Computed values

Task: estimate the DFT-PBEsol result for VFeIrNi (#47) ((001) plane strained biaxially by +1%) (remark: doubtful).
Answer: maximum first-shell bond length around vanadium 2.585 Å and strain perpendicular to the (001) plane -0.932 %

Q: What does DFT (r2SCAN) give for VO2 (#63) ((001) plane strained biaxially by +2.25%)?
A: The maximum first-shell bond length around vanadium is 2.014 Å.

Task: estimate the DFT (r2SCAN) result for α-CV2 (+2% uniaxial strain parallel to [100]).
Answer: maximum first-shell bond length around vanadium 2.039 Å and average transverse strain -0.528 %

Task: estimate the DFT (r2SCAN) result for Ti2Ta3V3 (#71) (at a pressure of 5 GPa).
Answer: maximum first-shell bond length around vanadium 3.147 Å and volumetric strain -2.748 %

Task: estimate the DFT (r2SCAN) result for Ti3V2N4 (#12) (at a pressure of 4 GPa).
Answer: maximum first-shell bond length around vanadium 2.083 Å and volumetric strain -1.464 %

Q: What does DFT (r2SCAN) give for V2Au (#12) ((100) plane strained biaxially by +1%)?
A: The maximum first-shell bond length around vanadium is 3.203 Å and the strain perpendicular to the (100) plane is -1.069 %.

Task: estimate the DFT (r2SCAN) result for CsVAs2O7 (#5) ((010) plane strained biaxially by +1.5%).
Answer: maximum first-shell bond length around vanadium 2.138 Å and strain perpendicular to the (010) plane -1.061 %